Calculated properties

compound	symmetry	case	functional	remark	result
Ba<sub>3</sub>In<sub>3</sub>Ge<sub>2</sub>SbO<sub>14</sub>	P321	-	HSE06 hybrid DFT	-	theoretical smallest direct gap 4.365 eV
HgZn<sub>2</sub>Se<sub>3</sub>	Imm2	-	DFT-LDA	doubtful: it includes the strain energy of another functional's geometry	energy of formation -0.50 eV/atom
arsenopyrite-type FeAsTe	-	uniaxial strain ∥ [010]: -2%	HSE06 hybrid DFT	-	theoretical band gap 1.67 eV
pseudocubic Si3P4	P-43m	-	MACE-MPA-0 (machine-learned potential)	-	energy of formation -0.12 eV/atom
AgBi<sub>3</sub>S<sub>6</sub>	P-1	uniaxial strain ∥ [010]: -0.8%	HSE06 hybrid DFT	-	theoretical band gap 0.00 eV
Na2LiPO4	I-42m	-	HSE06 hybrid DFT	-	theoretical smallest direct gap 6.396 eV
CaMgCdSb2	Cm	-	DFT (PBEsol)	doubtful	mean electron mass 0.28 m_e
MgSiP<sub>2</sub>O<sub>8</sub>	C2/m	-	HSE06 hybrid DFT	-	theoretical smallest direct gap 7.131 eV
ZnSiPAs	I2<sub>1</sub>2<sub>1</sub>2<sub>1</sub>	-	HSE06 hybrid DFT	-	theoretical band gap 1.85 eV
BeMn<sub>2</sub>O<sub>3</sub>	Imm2	-	HSE06 hybrid DFT	not the ground state	net moment 1.67 μB/atom
Pb<sub>4</sub>P<sub>2</sub>IBr	P2/m	-	r2SCAN meta-GGA	-	density 7.389 g/cm³; mean distance to the nearest neighbour 3.026 Å; lattice constant a 7.402 Å; lattice constant b 4.313 Å; lattice constant c 8.126 Å; β of the conventional cell 108.0 °
TeAsBr	P3m1	-	AFQMC	-	cohesive energy 2.485 eV/atom